Simulation summary

| Crystal | Space group | Case | Method | Remark | Surface energy [J/m²] |
|---|---|---|---|---|---|
| Fe-Co-Ni compound FeCoNi2 | P-3m1, #164 | (11-20) slab, 4.9 Å thick film | r²SCAN | - | 2.48 |
| strontium aluminum germanide (Sr3Al2Ge2) | Immm, #71 | (010) slab, 12.0 Å thick film | HSE | doubtful: it includes the strain energy of another functional's geometry | 0.86 |